First-principles data

compound & symmetry & system & method & remark & result \\
\hline
tetragonal ordered Zr₀.₅Ti₀.₅O₂ & P-4m2, #115 & under 8 GPa pressure & DFT (PBEsol) & doubtful & directionally averaged hole effective mass (harmonic mean) 1.528 m₀ \\
tetragonal HfAl₂PbO₆ & P4/mmm, #123 & - & LDA (VWN) & doubtful & directionally averaged hole effective mass (harmonic mean) 0.473 m₀ \\
MgZnSn2O6 & R3 & - & PW91 & - & directionally averaged hole effective mass (harmonic mean) 2.029 m₀ \\
GeSi5N8 & Pm & -2.25% biaxial strain in the (100) plane & DFT-LDA & doubtful & directionally averaged hole effective mass (harmonic mean) 1.226 m₀; E_strained − E_unstrained 16.65 meV atom⁻¹ \\
orthorhombic BiPb₂ScO₆ & Imm2, #44 & - & optB86b-vdW & doubtful & directionally averaged hole effective mass (harmonic mean) 0.950 m₀ \\
ordered In₀.₅Ga₀.₅S & - & 2D form, ε_biax = +1% in plane & DFT (PBEsol) & doubtful & directionally averaged hole effective mass (harmonic mean) 3.708 m₀ \\
monoclinic ordered Sc₀.₅Al₀.₅N & Cm, #8 & - & LAK & - & directionally averaged hole effective mass (harmonic mean) 1.283 m₀ \\
tetragonal NbGaO₄ & P-4m2, #115 & - & DFT (PBEsol) & doubtful & directionally averaged hole effective mass (harmonic mean) 1.061 m₀ \\
GeTiO4 & Cmmm & on the lattice of GeSiO4 & DFT (PBEsol) & - & directionally averaged hole effective mass (harmonic mean) 1.404 m₀ \\
monoclinic NbTaY₂O₈ & C2, #5 & -0.75% (100) biaxial strain & DFT-LDA & - & directionally averaged hole effective mass (harmonic mean) 1.868 m₀ \\
Ga4AsP3 & P-43m & +2.4% uniaxial strain along [110] & DFT (PBE) & - & directionally averaged hole effective mass (harmonic mean) 0.154 m₀; E_strained − E_unstrained 4.409 meV atom⁻¹; uniaxial stress (tension positive) 2.797 GPa \\
monoclinic GaInO₃ & Cm, #8 & uniaxial strain ∥ [010]: -3.6% & DFT (PBE) & - & directionally averaged hole effective mass (harmonic mean) 3.760 m₀; E_strained − E_unstrained 9.759 meV atom⁻¹; uniaxial stress (tension positive) -7.013 GPa \\